First-principles data

niobium-doped R3m InGaZnO₄ with a dopant concentration of 1.4×10²¹ cm⁻³ (11.1% of the zinc sites), crystal with separate Ga and Zn layers, neutral dopants in a periodic supercell, undoped r2SCAN lattice parameters, without SOC
functional: HSE06 on r2SCAN geometries
remark: not checked against measurements; its carriers are neither clearly free nor bound
atom-projected weight of Nb at the conduction band edge E_C: 0.6 %
E_c(minority spin) − E_c(majority spin): 0.028 eV

β-Ga₂O₃ (C2/m) with 4.17% Nb occupancy of the Ga sublattice (N_Nb = 1.6×10²¹ cm⁻³), charge-neutral periodic doping, site bonded to 6 oxygen atoms, cell fixed to the undoped r2SCAN lattice, dopant site symmetry m, no spin-orbit interaction
functional: TASK on r2SCAN geometries
remark: not checked against measurements; dopant states pin the Fermi level, so the carrier count is an estimate
atom-projected weight of Nb at the conduction band edge E_C: 2.7 %
E_c(minority spin) − E_c(majority spin): 0.030 eV

Ga-site-doped InGaZnO₄ (R3m, Nb/(Nb + Ga) = 6.25 at.%, N_Nb = 7.7×10²⁰ cm⁻³), Ga and Zn on separate crystal planes, periodically arranged neutral dopants, cell fixed to the undoped r2SCAN one, site point group m, spin-orbit interaction omitted
functional: TASK on r2SCAN geometries
remark: not checked against measurements; another form is close in energy, and other methods may prefer it
atom-projected weight of Nb at the conduction band edge E_C: 0.5 %
E_c(minority spin) − E_c(majority spin): 0.019 eV

bulk ZnO (P63mc) in which niobium occupies 2.78% of the zinc positions (impurity density 1.2×10²¹ cm⁻³), periodic array of neutral dopants, at the undoped r2SCAN lattice, site symmetry m, no spin-orbit coupling
functional: LAK on r2SCAN geometries
remark: not checked against measurements; another form is close in energy, and other methods may prefer it
atom-projected weight of Nb at the conduction band edge E_C: 1.0 %
E_c(minority spin) − E_c(majority spin): 0.029 eV

niobium-doped R3m InGaZnO₄ with a dopant concentration of 1.4×10²¹ cm⁻³ (11.1% of the gallium sites), Ga and Zn on separate crystal planes, periodically arranged neutral dopants, cell fixed to the undoped r2SCAN one, site point group m, spin-orbit interaction omitted
functional: HSE06 on r2SCAN geometries
remark: not checked against measurements; another form is close in energy, and other methods may prefer it
atom-projected weight of Nb at the conduction band edge E_C: 0.9 %
E_c(minority spin) − E_c(majority spin): 0.017 eV

2H polytype of MoSe₂ (P63/mmc) with niobium replacing 12.5% of the molybdenum (2.0×10²¹ dopant atoms per cm³), bulk layered material, ordered neutral dopants, lattice constants fixed at pristine r2SCAN+rVV10 values, SOC neglected
functional: HSE06 on r2SCAN+rVV10 geometries
remark: not checked against measurements
atom-projected weight of Nb at the conduction band edge E_C: 2.2 %
E_c(minority spin) − E_c(majority spin): 0.021 eV

bulk ZnO (P63mc) in which niobium occupies 6.25% of the zinc positions (impurity density 2.6×10²¹ cm⁻³), periodically repeated neutral dopants, lattice constants fixed at the undoped r2SCAN values, no SOC
functional: TASK on r2SCAN geometries
remark: not checked against measurements
atom-projected weight of Nb at the conduction band edge E_C: 2.4 %
E_c(minority spin) − E_c(majority spin): 0.153 eV